r2SCAN predicts that orthorhombic MnRu5Zr6 (Immm, orthorhombic) has a net moment of 0.00 μB per atom.
r2SCAN gives HfFe (Pm-3m) a log moment slope with log volume of 5.72 and a hydrostatic bulk modulus of 156 GPa.
r2SCAN+rVV10 predicts that monoclinic Br4CsIK2 (C2/c, monoclinic) has an energy of formation of -1.45 eV per atom.
r2SCAN+rVV10 predicts that monoclinic Br8Cd3Cs2 (C2/m, monoclinic) has an electrons per atom (filled shells, Cs 5p) of 6.0, a band centre from the valence band top (filled shells, Cs 5p) of -6.68 eV, an electrons per atom (filled shells, Cd 4d) of 10, a band centre from the valence band top (filled shells, Cd 4d) of -6.92 eV, an electrons per atom (filled shells, Br 4p) of 5.7 and a band centre from the valence band top (filled shells, Br 4p) of -1.16 eV.
r2SCAN predicts that La2Ga3 (Cmce) has a colour CIELAB (L*) of 82, a colour CIELAB (a*) of -3, a colour CIELAB (b*) of 3 and a colour CIELAB (C*) of 4.
HSE06 gives hexagonal Cs3Er2I9 (P63/mmc, hexagonal) (remark: 4f levels left out) a calculated band gap of 3.54 eV.
r2SCAN predicts that tetragonal CuGaRh2 (P4/mmm, tetragonal) has a mean Bader charge (Rh) of -0.44 e, a mean Bader charge (Cu) of 0.23 e and a mean Bader charge (Ga) of 0.66 e.
r2SCAN+rVV10 predicts that rhombohedral AuBi2Cs5 (R-3m, rhombohedral) has an electron density of states mass of 0.20 m_e, an effective density of conduction states at 300 K of 2.3e+18 per cm³, a distance to the next conduction band of 0.63 eV, a hole mass of 0.89 m_e, a hole density of states mass of 1.9 m_e and an effective density of valence states at 300 K of 6.5e+19 per cm³.
r2SCAN+rVV10 predicts that orthorhombic Ba2SbZn (Amm2, orthorhombic) has an elastic constant (C11) of 42.6 GPa, an elastic constant (C12) of 21.4 GPa, an elastic constant (C13) of 16.3 GPa, an elastic constant (C22) of 51.3 GPa, an elastic constant (C23) of 20.4 GPa and an elastic constant (C33) of 50.7 GPa.
HSE06 gives orthorhombic BNa2RbS3 (Pmmn, orthorhombic) a calculated least direct gap of 3.63 eV and a calculated band gap with spin-orbit coupling of 3.51 eV.
r2SCAN gives tetragonal Ba2Ge3InMg4 (P-4m2, tetragonal) a wavelength (dip in reflectance) of 650 nm and a reflectance (dip in reflectance) of 38 %.
HSE06 gives rhombohedral Br6CaGeTl2 (R3, rhombohedral) a calculated band gap of 3.93 eV.
r2SCAN gives orthorhombic Hf4PdRh (Cmmm, orthorhombic) a mean Bader charge (Rh) of -1.71 e and a mean Bader charge (Pd) of -1.44 e.
r2SCAN gives dhcp Gd (P63/mmc) an interband ε2 (0.5 eV) of 37, an interband ε2 (0.75 eV) of 34, an interband ε2 (1 eV) of 22, an interband ε2 (1.25 eV) of 25, an interband ε2 (1.5 eV) of 21 and an interband ε2 (2 eV) of 16.
r2SCAN predicts that orthorhombic AuCuLa2Mg4 (Amm2, orthorhombic) has a states at the Fermi level of 0.56 per eV per atom.
r2SCAN+rVV10 gives rhombohedral Br6HgIn2Zr (R3, rhombohedral) a hole mass (in the ab plane) of 3.1 m_e and a hole mass (along c) of 3.5 m_e.